- Li2SbAsO6 (space group R-3), R-3 order with 100% unlike pairs: r²SCAN formation energy -1.8 eV/atom
- Mg2SnSiN4 (space group Aem2): LDA (remark: doubtful: the cell isn't fully relaxed) formation energy -1.0 eV/atom
- MoRh9 (space group P-6m2): PET-OMat-S (machine-learned potential) formation energy 0.0 eV/atom
- TaNb2CN2 (space group Immm): GGA-PBE formation energy -0.9 eV/atom
- ordered Sn0.4375Si0.5625 (space group P3m1): r²SCAN formation energy 0.3 eV/atom
- ScInAlN3 (space group I4mm): PET-MAD-S 1.6+D3(BJ) (machine-learned potential) formation energy -1.1 eV/atom
- BAlN2 (space group C2): r²SCAN (remark: doubtful: it includes the strain energy of another functional's geometry) formation energy -1.2 eV/atom
- InBPAs (space group R3m): GGA-PBEsol formation energy 0.1 eV/atom